First-principles data

formula	space group	case	experiment	theory	result
Cu2Al2O5	Pna21	-	-	r²SCAN+U	shear modulus 100 GPa; Young's modulus 258 GPa
y-Y2Si2O7	-	-	Y2Si2O7 (keiviite, monoclinic, thortveitite group, C2/m): density 4.05 g/cm³	r²SCAN	density 4.06 g/cm³; energy above competing phases 6 meV/atom; cohesive energy 6.91 eV/atom
SrZn11	I4_1/amd	-	-	r²SCAN	theoretical band gap 0.0 eV
Sc2Hf3MoN6	C2/m	-	-	r²SCAN	formation energy -1.8 eV/atom
Sr9Fe5WO21	Cm	-	-	r²SCAN+U	density 5.69 g/cm³; energy above competing phases 6 meV/atom; states at Fermi level 0.07 per eV per atom
MgGaS2Cl	P-3m1	-	-	r²SCAN+rVV10	barrier to sliding 1.00 meV/Å²; barrier to sliding, at the harder gap if there are two 1.55 meV/Å²
La2Au5Ge3 (120) surface	Ibam	-	-	r²SCAN	work function 4.1 eV
LiNbO2	P63/mmc	-	-	the study of doping limits (r²SCAN, against HSE06's band edges)	n-type doping limit below the conduction-band bottom 0.43 eV
Zr15SbO7N17	P1	neutral N monovacancy (VN), N-rich chemical potentials	-	r²SCAN	formation energy 1.2 eV
MgHf2N3 (010) surface	Pnma	-	-	r²SCAN	work function 2.2 eV
SrHf2N3	P-3m1	-	-	PBEsol	surface energy of the lowest termination of the easiest face 1.24 J/m²; work function of the lowest termination of the easiest face 3.09 eV
TiTaVCo3Sn2Bi (010) surface	Cm	spin-unpolarized	-	PBEsol	work function 4.4 eV
Ta6NiOs (100) surface	Pm-3	spin-unpolarized	-	r²SCAN	surface energy 3.0 J/m2
ordered OsAsTe0.5Se0.5	P2_1	-	-	r²SCAN+rVV10	volume 19 Å³/atom
Sr2La2O5	Cmce	-	-	HSE06	magnetic moment 0.0 μB/atom
Cs2BaZn4Ga4Sb8O32	P2	-	-	r²SCAN	formation energy -1.8 eV/atom